Within HISS, an O vacancy with 2 N in place of 2 O beside it near the interface of amorphous HfO2 on monolayer MoS2 (1.1 Å into the amorphous HfO2 from interface 1) (remark: one site in one model; involves a charge at which two N have bonded as N2 or its anion; the defect moves or rebonds away from this site; includes a wider rearrangement of the stack; the same calculation in HSE06 missed its lab check) is found to have a trap level E_t(+6/+4) measured from E_V of the MoS2 monolayer of 1.56 eV, a trap level E_t(+4/+3) measured from E_V of the MoS2 monolayer of 2.01 eV and a trap level E_t(+3/0) measured from E_V of the MoS2 monolayer of 2.08 eV.